HSE run on amorphous SiO2 on amorphous InGaZnO4 (model 2), Si atom (bonded to 3 O at 1.59 to 1.64 Å and 1 F at 1.62 Å; bonded to the added F; 0.5 Å into the amorphous SiO2 from the interface) at an O vacancy with added H and F (charge +2; 0.9 Å into the amorphous InGaZnO4 from the interface) in a stack (remark: one small model of the interface) finished: silicon partial atomic charge (IAO scheme, ground state) = 1.84 e